Calculated properties

Calculations on the ZrCd3 (111) surface in Pm-3m, cubic (t_film = 15.0 Å) with r²SCAN yield a mean distance to the nearest neighbour of 2.993 Å, a distance between the film's outermost nuclei of 12.85 Å and a shortest distance between two atoms of 2.979 Å.
With r²SCAN, we obtain for the Sc2BiO2 (101) surface in I4/mmm, tetragonal (t_film = 3.5 Å) a mean distance to the nearest neighbour of 2.187 Å, a distance between the film's outermost nuclei of 1.975 Å and a shortest distance between two atoms of 1.971 Å.
Calculations on the Y2HfRh2 (100) surface in P4/mbm, tetragonal (t_film = 6.9 Å) with r²SCAN yield a mean distance to the nearest neighbour of 2.707 Å, a distance between the film's outermost nuclei of 5.905 Å and a shortest distance between two atoms of 2.553 Å.
Calculations on a free-standing 2D crystal of PtSSe in C2/m, monoclinic (1 ML) with HSE06+D3 yield a mean distance to the nearest neighbour of 2.409 Å, a height between the outermost atoms of 2.766 Å, a lattice constant a of 3.587 Å and a lattice constant b of 6.212 Å.
With r²SCAN, we obtain for the Sc4Rh2NiGa (10-10) surface in R-3m, rhombohedral (t_film = 6.5 Å) a mean distance to the nearest neighbour of 2.632 Å, a distance between the film's outermost nuclei of 5.444 Å and a shortest distance between two atoms of 2.463 Å.
Calculations on the Mo2AlC (11-20) surface in R3m, rhombohedral (t_film = 6.0 Å) with r²SCAN yield a mean distance to the nearest neighbour of 2.189 Å, a distance between the film's outermost nuclei of 4.805 Å and a shortest distance between two atoms of 1.975 Å.
Calculations on the PtAu3In2 (100) surface in C2/m, monoclinic (t_film = 19.0 Å) with r²SCAN yield a mean distance to the nearest neighbour of 2.756 Å, a distance between the film's outermost nuclei of 18.13 Å and a shortest distance between two atoms of 2.699 Å.
Calculations on the Rb5Cl4I (100) surface in C2/m, monoclinic (t_film = 13.6 Å) with HSE yield a mean distance to the nearest neighbour of 3.255 Å, a distance between the film's outermost nuclei of 12.66 Å and a shortest distance between two atoms of 3.087 Å.
With GGA-PBEsol, we obtain for the (010) surface of RuIrCo4 in Amm2 (6.5 Å film) a mean distance to the nearest neighbour of 2.400 Å, a distance between the film's outermost nuclei of 5.168 Å and a shortest distance between two atoms of 2.322 Å.
With HSE, we obtain for the (110) face of baddeleyite (zirconia) (t_film = 7.3 Å) a mean distance to the nearest neighbour of 2.014 Å, a distance between the film's outermost nuclei of 5.668 Å and a shortest distance between two atoms of 1.932 Å.
With GGA-PBEsol, we obtain for a (10-10)-oriented film of Sr2RhGa6 (about 10 Å thick, orientation given in the ordered crystal's axes, with indium in place of the outermost gallium) a mean distance to the nearest neighbour of 2.702 Å, a height between the outermost atoms of 9.206 Å and a distance from a replaced site to the nearest atom of the rest of the film of 2.728 Å.
With r²SCAN, we obtain for the RbTlI2 (10-10) surface in R-3m, rhombohedral (t_film = 8.7 Å) a mean distance to the nearest neighbour of 3.351 Å, a distance between the film's outermost nuclei of 7.947 Å and a shortest distance between two atoms of 3.173 Å.
With HSE06+D3, we obtain for a free-standing 2D crystal of Zr3S3Se2Te in Cm, monoclinic (2 monolayers) a mean distance to the nearest neighbour of 2.610 Å, a height between the outermost atoms of 9.976 Å and a mean spacing of the layers of 6.434 Å.
With GGA-PBEsol, we obtain for the Ge2Te3 (11-20) surface in R-3m, rhombohedral (t_film = 4.1 Å) a mean distance to the nearest neighbour of 2.666 Å, a distance between the film's outermost nuclei of 2.465 Å and a shortest distance between two atoms of 2.650 Å.
With r²SCAN, we obtain for the Ti2Ag3 (110) surface in P4/nmm, tetragonal (t_film = 4.7 Å) a mean distance to the nearest neighbour of 2.709 Å, a distance between the film's outermost nuclei of 2.887 Å and a shortest distance between two atoms of 2.537 Å.
With HSE, we obtain for the Cd2Zn2Se3Te (11-20) surface in R3m, rhombohedral (t_film = 6.3 Å) a mean distance to the nearest neighbour of 2.517 Å, a distance between the film's outermost nuclei of 4.673 Å and a shortest distance between two atoms of 2.392 Å.
Calculations on the (100) surface of Co2Ni3Al2 in C2/m (3.7 Å film) with GGA-PBEsol yield a mean distance to the nearest neighbour of 2.345 Å, a distance between the film's outermost nuclei of 2.890 Å and a shortest distance between two atoms of 2.240 Å.
Calculations on the Co3Al (110) surface in Fm-3m, cubic (t_film = 5.9 Å) with GGA-PBEsol yield a mean distance to the nearest neighbour of 2.374 Å, a distance between the film's outermost nuclei of 4.330 Å and a shortest distance between two atoms of 2.336 Å.
With r²SCAN, we obtain for the YRh2Bi2 (010) surface in Pmmn, orthorhombic (t_film = 9.5 Å) a mean distance to the nearest neighbour of 2.763 Å, a distance between the film's outermost nuclei of 7.434 Å and a shortest distance between two atoms of 2.708 Å.
Calculations on the WTiO4 (110) surface in I41md, tetragonal (t_film = 11.9 Å) with r²SCAN yield a mean distance to the nearest neighbour of 1.893 Å, a distance between the film's outermost nuclei of 11.81 Å and a shortest distance between two atoms of 1.824 Å.
Calculations on the (001) surface of Ni3Ge4 in C2/m (14.0 Å film) with r²SCAN yield a mean distance to the nearest neighbour of 2.370 Å, a distance between the film's outermost nuclei of 12.23 Å and a shortest distance between two atoms of 2.303 Å.
With r²SCAN, we obtain for the FeB-type lanthanum monosilicide (001) surface (t_film = 9.0 Å) a mean distance to the nearest neighbour of 2.777 Å, a distance between the film's outermost nuclei of 7.489 Å and a shortest distance between two atoms of 2.461 Å.
With r²SCAN+rVV10, we obtain for a free-standing 2D crystal of PdGeS3 in Cmc21, orthorhombic (2 monolayers) a mean distance to the nearest neighbour of 2.257 Å, a height between the outermost atoms of 18.81 Å and a mean spacing of the layers of 10.42 Å.
With r²SCAN, we obtain for the YNiAl3 (010) surface in Pnma, orthorhombic (t_film = 4.0 Å) a mean distance to the nearest neighbour of 2.500 Å, a distance between the film's outermost nuclei of 2.598 Å and a shortest distance between two atoms of 2.418 Å.